Ge, Ir on a lattice site, spin-polarized, total moment 0 μB at charge state +1 and 1 μB at charge state 0; r2SCAN meta-GGA; mass-weighted displacement ΔQ between the charge states (+1/0): 0.62 amu^½ Å; largest displacement of an atom between the charge states (+1/0): 0.01 Å
CH<sub>3</sub>CH(CH<sub>3</sub>)NC(CH<sub>3</sub>)N(ads) → CH<sub>3</sub>C(CH<sub>3</sub>)NC(CH<sub>3</sub>)N(ads) + H(ads) on the Cu(111) surface; optB88-vdW//rev-vdW-DF2 (remark: not checked against measurements); reaction energy (each species adsorbed separately): 0.46 eV
gas-phase dissociative ionization e⁻ + GeMeF → GeF⁺ + CH3 + 2 e⁻; r2SCAN-D4//ωB97X-D3(BJ) (remark: not checked against measurements); thermochemical threshold energy at 0 K: 10.24 eV
monoclinic HfO<sub>2</sub>, Mo interstitial, net spin moment: 1 μB for charge +3, 2 μB for charge +2, metastable defect configuration for charge +2; r2SCAN meta-GGA (remark: a lower electronic state was found; such energies were too low in their lab check); vertical emission energy if radiative (electron capture at charge +3): 0.88 eV; vertical photoionization energy (electron release from charge +2): 3.52 eV